First-principles data

[r²SCAN+rVV10] K2Sc2HfTe6 (C2/m, No. 12): NN Hf–Te separation = 2.89 angstrom, NN Sc–Te separation = 2.93 angstrom, NN K–Te separation = 3.45 angstrom
[r²SCAN+rVV10] Cs3Zr2Cl9 (P63/mmc, No. 194): NN Zr–Cl separation = 2.48 angstrom, NN Cs–Cl separation = 3.56 angstrom
[r2SCAN meta-GGA] AgPtF4 (I4/mcm): NN Pt–F separation = 1.96 angstrom, NN Ag–F separation = 2.49 angstrom
[r2SCAN meta-GGA] RaTiF6 (R-3m, No. 166): NN Ti–F separation = 1.87 angstrom, NN Ra–F separation = 2.86 angstrom
[r2SCAN meta-GGA] LaAu6Zn6 (Immm, No. 71): shortest Zn–Zn bond length = 2.59 angstrom, NN Au–Zn separation = 2.68 angstrom, NN La–Au separation = 3.07 angstrom
[r²SCAN+rVV10] Ag6PaCl12 (R-3, No. 148): NN Pa–Cl separation = 2.55 angstrom, NN Ag–Cl separation = 2.57 angstrom
[r²SCAN+rVV10] AsIF3 (Pc, No. 7): NN As–F separation = 1.73 angstrom, shortest I–I bond length = 2.94 angstrom
[r2SCAN meta-GGA] La12Fe5C15 (P-62m): shortest C–C bond length = 1.34 angstrom, NN Fe–C separation = 1.78 angstrom, NN La–C separation = 2.57 angstrom
[r²SCAN+rVV10] NaIn3Cl4 (Pmn21, No. 31): NN Na–Cl separation = 2.67 angstrom, NN In–Cl separation = 2.69 angstrom
[r²SCAN+U] NaCoPuCl6 (P-31c, No. 163): NN Co–Cl separation = 2.47 angstrom, NN Pu–Cl separation = 2.73 angstrom, NN Na–Cl separation = 2.85 angstrom
[r2SCAN meta-GGA] Ni3Ir2Zn (P-1, No. 2): NN Ni–Zn separation = 2.51 angstrom, NN Ni–Ir separation = 2.53 angstrom
[r²SCAN+rVV10] C4H7N3O6 (P21/c, No. 14): NN H–N separation = 1.01 angstrom, NN C–H separation = 1.09 angstrom, NN O–N separation = 1.21 angstrom, NN C–O separation = 1.23 angstrom, shortest C–C bond length = 1.50 angstrom